1. tantalum disilicide [P6_222], In on the Si site: r2SCAN (remark: not checked against measurements) In impurity formation energy, referenced to bulk In and bulk Si 1.87 eV
2. SiOₓ (amorphous, x = 1.5, cell formula Si44O66), one NH3 molecule, guest in the most stable position of one cell, its centre 2.34 Å from the nearest atom of the empty glass, nearest guest–host pair N–Si at 2.04 Å: rev-vdW-DF2 on r2SCAN+rVV10 geometries (remark: not checked against measurements; the glass is a bond-switching model) solution energy (relative to the free gas, negative if bound) -0.61 eV
3. Ta2AlC [P6_3/mmc], Pd interstitial: PBEsol on r2SCAN geometries (remark: not checked against measurements) dissolution energy of Pd, referenced to bulk Pd 0.27 eV
4. excess Ni atom in non-crystalline TiSi2O6, charge state 0, ground-state site in each structural model, averaged over models: DD-PBE0 on r2SCAN geometries (remark: not checked against measurements; a learned potential made the glass; an electronic state is unsure) solution energy relative to an isolated Ni atom -1.24 eV
5. amorphous GeSe, one H2O molecule, at one cell's lowest site, centred 2.63 Å from the nearest atom of the undisturbed glass, closest contact H to Se 2.17 Å: PBE0-D3(BJ) on r2SCAN+rVV10 geometries (remark: not checked against measurements; a learned potential made the glass) solution energy (relative to the free gas, negative if bound) -0.46 eV
6. Ti2CN [I4_1/amd], Na on the Ti site, chemically ordered alloy: PBEsol on r2SCAN geometries (remark: not checked against measurements) Na impurity formation energy, referenced to bulk Na and bulk Ti 5.25 eV
7. palladium silicide [P-62m], Sc on the Pd site, energetically preferred site among the inequivalent ones: optB86b-vdW on r2SCAN geometries (remark: not checked against measurements) Sc impurity formation energy, referenced to bulk Sc and bulk Pd -0.84 eV
8. an extra Zr atom in amorphous Si3N4, charge +1, Fermi level at mid-gap, mean over cells' lowest sites: r2SCAN (remark: not checked against measurements; a learned potential made the glass; the guest binds to a flaw of the glass in some cells; an electronic state is unsure) E_sol (ref. bulk Zr) 0.11 eV, solution energy relative to an isolated Zr atom -5.56 eV
9. molybdenum phosphide [P-6m2], Os on the Mo site: RPBE on r2SCAN geometries (remark: not checked against measurements) Os impurity formation energy, referenced to bulk Os and bulk Mo 1.49 eV
10. WN [Pm-3m], Pt on N's site: r2SCAN (remark: not checked against measurements) solution energy of Pt relative to bulk Pt and N2 4.23 eV
11. one Co interstitial in phosphorus-doped silica glass with one P per eight Si, defect charge -1, E_F at mid-gap, mean over cells (lowest-energy site in each): DD-PBE0 on r2SCAN geometries (remark: not checked against measurements; the glass is a bond-switching model) solution energy relative to an isolated Co atom 1.34 eV
12. vanadium nitride [P-6m2], Ca on the vanadium site, Δμ_i ≤ 0 and vacancy E_f ≥ 0 as the only bounds on the rich limits, no limits from other compounds: r2SCAN (remark: not checked against measurements; a structure wasn't relaxed in its final electronic state) heat of solution of bulk calcium at the V-rich limit 4.76 eV, heat of solution of bulk calcium at the N-rich limit 2.05 eV
13. trimolybdenum silicide [Pm-3n], Re on the Si site, Δμ_i ≤ 0 and vacancy E_f ≥ 0 as the only bounds on the rich limits, no limits from other compounds: r2SCAN (remark: not checked against measurements) heat of solution of bulk rhenium at the Mo-rich limit 0.71 eV, heat of solution of bulk rhenium at the Si-rich limit 2.03 eV
14. Ni2Si [Pnma], Mo on Si's site, rich limits set by the pure elements or spontaneous vacancies, ignoring other compounds: r2SCAN (remark: not checked against measurements) heat of solution of bulk molybdenum at the Ni-rich limit 1.30 eV, heat of solution of bulk molybdenum at the Si-rich limit 2.88 eV
15. excess Nb atom in non-crystalline Ti47N33O20, largest interstitial voids as initial sites, relaxed, arithmetic mean over sites: RPBE on r2SCAN geometries (remark: not checked against measurements; a learned potential made the glass; the glass settled further at some sites) E_sol (ref. bulk Nb) 0.72 eV
16. MoC [P-6m2], Ag on C's site: r2SCAN (remark: not checked against measurements) dissolution energy of Ag with bulk Ag and diamond as reference states 8.96 eV
17. excess Pt atom in non-crystalline Ta36Si14N50, largest interstitial voids as initial sites, relaxed, arithmetic mean over sites: r2SCAN (remark: not checked against measurements; a learned potential made the glass; the glass settled further at some sites; an estimate, as the glass settled further at some sites) E_sol (ref. bulk Pt) 0.37 eV
18. platinum dialuminide [Fm-3m], Mo on the Al site: r2SCAN (remark: not checked against measurements) Mo impurity formation energy, referenced to bulk Mo and bulk Al 2.41 eV
19. excess W atom in non-crystalline Al3O3N, charge state 0, ground-state site in each structural model, averaged over models: r2SCAN (remark: not checked against measurements; a learned potential made the glass) E_sol (ref. bulk W) 5.65 eV, solution energy relative to an isolated W atom -2.28 eV
20. iridium monosilicide [Pnma], one He atom captured by the Si monovacancy, He adjacent to 6 Ir and 2 Si, E_f(vacancy) included, reference states: He gas for the solute, pure Si for the removed atom: r2SCAN (remark: not checked against measurements) solution energy without ZPE correction 5.03 eV, zero-point-corrected energy of solution ΔE_sol 5.10 eV
21. titanium disilicide [Cmcm], Bi on the Ti site, Δμ_i ≤ 0 and vacancy E_f ≥ 0 as the only bounds on the rich limits, no limits from other compounds: RPBE on r2SCAN geometries (remark: not checked against measurements) heat of solution of bulk bismuth at the Ti-rich limit 6.57 eV, heat of solution of bulk bismuth at the Si-rich limit 5.19 eV
22. hafnium diboride [P6/mmm], La on the Hf site: r2SCAN (remark: not checked against measurements; may not be converged with the cell's size) La impurity formation energy, referenced to bulk La and bulk Hf 4.80 eV
23. RuSi [Pm-3m], Ni on Ru's site: r2SCAN (remark: not checked against measurements) Ni impurity formation energy, referenced to bulk Ni and bulk Ru 1.59 eV
24. an extra Ti atom in amorphous HfO2, charge 0, mean over cells' lowest sites: DD-PBE0 on r2SCAN geometries (remark: not checked against measurements; a learned potential made the glass; an electronic state is unsure; the glass settled further in some cells) solution energy relative to an isolated Ti atom -3.58 eV
25. TiAlN2 [I4_1/amd], Bi on the N site, chemically ordered alloy: optB86b-vdW on r2SCAN geometries (remark: not checked against measurements) solution energy of Bi relative to bulk Bi and N2 14.21 eV
26. titanium carbide [Fm-3m], Sb on the Ti site: PBEsol on r2SCAN geometries (remark: not checked against measurements) Sb impurity formation energy, referenced to bulk Sb and bulk Ti 6.95 eV
27. diniobium nitride [P-31m], O interstitial, most stable position, O coordination: 6 Nb + 2 N, O precursor: H2O, by-product: H2: r2SCAN (remark: not checked against measurements) solution energy without ZPE correction -0.20 eV, zero-point-corrected energy of solution ΔE_sol -0.43 eV
28. rhodium silicide [Pnma], Ga on the Si site, Δμ_i ≤ 0 and vacancy E_f ≥ 0 as the only bounds on the rich limits, no limits from other compounds: optB86b-vdW on r2SCAN geometries (remark: not checked against measurements) heat of solution of bulk gallium at the Rh-rich limit -0.95 eV, heat of solution of bulk gallium at the Si-rich limit 0.62 eV
29. interstitial Y atom in sp²-bonded a-BN, defect charge +3, E_F at mid-gap, mean over cells (lowest-energy site in each): PBEsol on r2SCAN geometries (remark: not checked against measurements; the glass is a bond-switching model; the glass settled further in some cells) E_sol (ref. bulk Y) -0.78 eV, solution energy relative to an isolated Y atom -5.39 eV
30. tantalum nitride [P-62m], Ru on the Ta site, energetically preferred site among the inequivalent ones: optB86b-vdW on r2SCAN geometries (remark: not checked against measurements; may not be converged with the cell's size) Ru impurity formation energy, referenced to bulk Ru and bulk Ta 3.22 eV
31. zirconium [P6_3/mmc], C interstitial, C in its ground-state site, adjacent to 6 Zr, carbon reference state: diamond: PBEsol on rescaled r2SCAN geometries (remark: the same calculation in r2SCAN missed its lab check on heats of solution) solution energy without ZPE correction -1.69 eV
32. NbSi2 [P6222], H trapped at a vacancy of Si, H next to 1 Si and 1 Nb, including the vacancy's formation, H taken from H2 gas, removed Si referred to the pure element: PBEsol on rescaled r2SCAN geometries (remark: not checked against measurements) solution energy without ZPE correction 2.52 eV, ZPE-corrected solution energy (ZPE from r2SCAN) 2.57 eV